Calculated properties

The Co$_{\mathrm{Si}}$ (q = 0) defect (next to 7 Co and 3 Ni) in Co$_{3}$NiSi$_{2}$ (No. 31) (24-atom supercell, referenced to the pure elements) was studied in PBEsol, where its energy of formation equals 2.3 eV. Within PBEsol, Fe$_{2}$Co$_{5}$Ni$_{5}$ (No. 12) is found to have a heat of formation of 0.0 eV per atom. Within PBEsol, the P$_{\mathrm{C}}$ defect in Sc$_{8}$C$_{2}$N$_{3}$ (No. 12) (1 of 4 replaced) is found to have an average DOS within approximately ±0.4 eV of the Fermi level of 0.566 states/eV per atom. Within HSE06, a neutral Fe-on-Si antisite in Fe6BSi2 (P31m) (27-atom cell) is found to have an average DOS within approximately ±0.4 eV of the Fermi level of 0.268 states/eV per atom, a spin polarization P close to the Fermi level of -52.59 %, a cell spin magnetic moment of 47.52 μ_B and a maximum atom-resolved spin moment of 3.076 μ_B. Within PBEsol, a (010)-oriented slab of AuAsTe (film thickness ~8 Å, plane indexed on the ordered lattice, Sb replacing the outermost As atoms) is found to have a calculated energy band gap of 0.0 eV. A (11$\bar{2}$0) slab of IrCo$_{3}$Ni (No. 160) (6.4 Å thick film) was studied in PBEsol, where its E$_{vac}$ − E$_{F}$ equals 4.6 eV. The Ta$_{\mathrm{V}}$ (q = 0) defect in TaVW$_{4}$Mo$_{2}$ (No. 115) (32-atom supercell, referenced to the pure elements) was studied in PBEsol, where its energy of formation equals -0.1 eV. The Vac$_{\mathrm{Ag}}$ (q = 0) defect in YScAgIn (No. 216) (32-atom supercell, referenced to the pure elements) was studied in PBEsol, where its energy of formation equals 1.3 eV. Within PBEsol, Sc6RuIr4 (Immm) is found to have an incompressibility of 147 GPa. Within r2SCAN, La$_{4}$Pd$_{2}$Ag$_{5}$ (No. 10) is found to have a shortest interatomic distance d$_{min}$ of 2.783 angstrom. A (10$\bar{1}$1) slab of BaMg$_{2}$P$_{2}$O$_{8}$ (No. 147) (12.0 Å thick film) was studied in SevenNet-0 (machine-learned potential), where its surface energy γ equals 0.4 J m-2. A neutral Ru vacancy (14-fold site) in NbRu3Si2 (P4/mmm) (24-atom cell) was studied in HSE06, where its average DOS within approximately ±0.4 eV of the Fermi level equals 0.390 states/eV per atom. SrAl$_{2}$Te$_{4}$ (No. 125) was studied in HSE06, where its calculated direct gap E$_{g}$,dir equals 2.184 eV. Within AM05, La$_{2}$Zn$_{2}$In (No. 127) (remark: doubtful: it includes the strain energy of another functional's geometry) is found to have a heat of formation of -0.3 eV per atom. Within PBEsol, the Br$_{\mathrm{i}}$ (q = 0) defect in Li$_{5}$NBr$_{2}$ (No. 71) (40-atom host supercell) is found to have a cell spin magnetic moment of 1 μ_B and a maximum atom-resolved spin moment of 0.424 μ_B. The Vac$_{\mathrm{Hf}}$ (q = 0) defect (20-fold site) in Hf$_{3}$Pd$_{2}$Al$_{7}$ (No. 12) (36-atom host supercell) was studied in r2SCAN, where its average DOS within approximately ±0.4 eV of the Fermi level equals 0.357 states/eV per atom. Mg$_{6}$Cd$_{2}$Zn$_{4}$Te$_{9}$S$_{3}$ (No. 6) was studied in r2SCAN, where its electron band mass equals 0.18 m_e. Within SCAN+rVV10, the Cu$_{\mathrm{Ni}}$ defect (next to 8 Al, 4 Ir, 1 Ni and 1 Pt) in IrPtNi$_{2}$Al$_{4}$ (No. 8) (1 of 8 replaced) is found to have an average DOS within approximately ±0.4 eV of the Fermi level of 0.394 states/eV per atom. A (010)-oriented slab of Hf$_{2}$ZnSi (film thickness ~9 Å, plane indexed on the ordered lattice, Cd replacing the outermost Zn atoms) was studied in HSE06, where its calculated energy band gap equals 0.0 eV. Within HSE06, Re substituting for In in rock-salt InAs (Fm-3m) (1 in 16) (remark: doubtful: it includes the strain energy of another functional's geometry) is found to have a ΔE$_{sub}$ of 1.0 eV. CaAuIn2 (Cmcm) was studied in HSE06, where its average DOS within approximately ±0.4 eV of the Fermi level equals 0.265 states/eV per atom. A (100) slab of Sc$_{3}$AuO$_{6}$ (No. 2) (9.6 Å thick film) was studied in N12-SX, where its calculated direct gap E$_{g}$,dir equals 3.969 eV. Within TM, MgCd3Te4 (Pm-3m) is found to have an atomic volume of 27 Å3/atom. Within PET-MAD-S 1.6 (machine-learned potential), ScZr$_{8}$ (No. 191) is found to have a second-order elastic constant C$_{44}$ of 35.88 GPa, a Poisson's ratio (Hill) of 0.248, a polycrystalline longitudinal sound velocity of 4.972 km/s, a transverse acoustic velocity v$_{T}$ in polycrystalline form of 2.879 km/s and a Debye temperature derived from elastic moduli of 333.2 K.